First-principles data

- NbIrSi [Pnma]: r2SCAN meta-GGA percent a-axis strain at 1% volumetric strain 0.36, percent change in lattice parameter b per 1% change in volume 0.36, percent change in lattice parameter c per 1% change in volume 0.29
- spinel Cu₂GeO₄: r2SCAN meta-GGA percent a-axis strain at 1% volumetric strain -0.02, percent change in lattice parameter c per 1% change in volume 1.04